DFT results

HSE06+D3(BJ) predicts that an atomically thin sheet of Sn3Ti2S4Se6 [Cm] (layer count 1) (remark: doubtful) has a valence band maximum below the vacuum level of 6.3 eV.

HISS gives a neutral Ge-on-S antisite defect (site 3 of 3) in a sheet of InGeS3 (30-site supercell) (remark: doubtful) a valence band maximum below the vacuum level of 5.9 eV.

rVV10 gives an atomically thin sheet of Sn2CaO3 [Pnma] (number of layers: 2) a valence band maximum below the vacuum level of 5.0 eV.

HSE06 hybrid DFT predicts that the (010) surface of Mg2Cd3Se2Te3 [Cm] (6.7 Å film) has a valence band maximum below the vacuum level of 6.0 eV.

r2SCAN+D3(BJ) gives the (100) surface of La3NOS2 [C2/m] (7.8 Å film) a valence band maximum below the vacuum level of 3.6 eV.

r2SCAN meta-GGA predicts that the AgBS2(001) surface [P21] (14.2 Å slab) (remark: doubtful: this method may have relaxed the cell to another structure than the given one) has a valence band maximum below the vacuum level of 5.4 eV.

HISS gives the alpha-VAgO3(001) surface (7.9 Å slab) a valence band maximum below the vacuum level of 8.2 eV.

HSE06 hybrid DFT predicts that the (010) surface of Tl2Cu2HfS4 [C2/m] (7.4 Å film) has a valence band maximum below the vacuum level of 5.6 eV.

HSE06 hybrid DFT predicts that the (001) surface of VNbO4 [I41/a] (5.1 Å film) has a valence band maximum below the vacuum level of 6.1 eV.

r2SCAN meta-GGA gives the BiKSe2(11-20) surface [R3m] (6.3 Å slab) a valence band maximum below the vacuum level of 4.6 eV.

HISS gives a sheet of AsSe2 a valence band maximum below the vacuum level of 5.7 eV.

DFT (PBEsol) gives the In3NP2(010) surface [Imm2] (11.9 Å slab) a valence band maximum below the vacuum level of 5.2 eV.

HSE06+D3 predicts that an atomically thin sheet of TaTe4I [P-1] (number of layers: 2) has a valence band maximum below the vacuum level of 5.5 eV.

DFT-LDA gives the LuLiF4(101) surface [I41/a] (9.2 Å slab) a valence band maximum below the vacuum level of 8.2 eV.

HSE06 hybrid DFT gives the AlIn4P2Sb3(010) surface [Imm2] (6.6 Å slab) a valence band maximum below the vacuum level of 4.8 eV.

HSE06 hybrid DFT gives the SrS2(010) surface [C2/c] (4.5 Å slab) a valence band maximum below the vacuum level of 5.6 eV.

HSE06 hybrid DFT predicts that the (010) surface of Mg2GeO4 [Pbam] (13.5 Å film) has a valence band maximum below the vacuum level of 7.6 eV.

r2SCAN+D3(BJ)-ATM gives the orthorhombic perovskite GaYO3(100) surface (5.5 Å slab) a valence band maximum below the vacuum level of 6.0 eV.

WC predicts that the (010) surface of InGaTe3 [P21/c] (8.1 Å film) has a valence band maximum below the vacuum level of 5.4 eV.

r2SCAN meta-GGA gives the BaSrCdPBi(110) surface [Cmc21] (13.3 Å slab) a valence band maximum below the vacuum level of 2.7 eV.

HSE06 hybrid DFT predicts that the Li2KAsBr6(11-20) surface [R-3] (13.4 Å slab) has a valence band maximum below the vacuum level of 7.3 eV.

r2SCAN+rVV10 gives the CoPSe(001) surface [Pbca] (11.1 Å slab) a valence band maximum below the vacuum level of 5.1 eV.

HISS predicts that the Bi2AgSe3Cl(010) surface [P21/m] (10.2 Å slab) has a valence band maximum below the vacuum level of 5.9 eV.

DFT (PBEsol) predicts that the BiSrO3(11-20) surface [R-3] (6.1 Å slab) has a valence band maximum below the vacuum level of 5.3 eV.